First-principles data

| crystal | symmetry | case | method | remark | result |
|---|---|---|---|---|---|
| InSbS2 | C2/m, No. 12 | - | PET-MAD-S 1.6 (machine-learned potential) | - | lowest Γ-point phonon frequency excluding acoustic modes (imaginary reported as negative) -31.76 1/cm |
| Na3Mn2BiO6 (sodium manganese bismuth oxide) | C2/m, No. 12 | pressurized to 5 GPa | PBEsol+U | - | net spin moment 0.00 μ_B/atom |
| Zn2SnSiBi4 | I-4, No. 82 | - | hybrid DFT (HSE06) | doubtful: it includes the strain energy of another functional's geometry | formation enthalpy 0.11 eV/atom |
| LaSn2BiO6 (lanthanum tin bismuth oxide) | R-3, No. 148 | at the lattice parameters of LaSn2TaO6 | DFT (r2SCAN) | - | average nearest-neighbour interatomic distance 2.157 Å; avg. NN distance at the Bi site (6 neighbors) 2.093 Å |